Simulation summary

ordered Mg0.5Cd0.5Se(11-20) surface in P3m1, No. 156, 10.7 Å film by DFT-LDA (remark: doubtful: it includes the strain energy of another functional's geometry) -> surface energy 0.50 J m⁻²